DFT (r2SCAN) predicts that Li6AlSb3 [P21/m] has a formation energy of -0.58 eV per atom.
DFT (r2SCAN) predicts that Sr2Zn4AlSn3 [P-4m2] has a formation energy of -0.39 eV per atom.